{"compound": "Ga3P2As", "space_group": "Imm2", "system": "on the lattice of In3P2As", "method": "PBE", "mean distance to the nearest neighbour [Å]": 2.585, "mean distance from the Ga site to its 4 nearest neighbours [Å]": 2.613}
{"compound": "orthorhombic SnSi₂Ge₃", "space_group": "Imm2", "system": "-1% uniaxial deformation along [010]", "method": "GFN1-xTB (tight binding)", "lowest optical phonon at the zone centre (negative if imaginary) [cm⁻¹]": 50.90}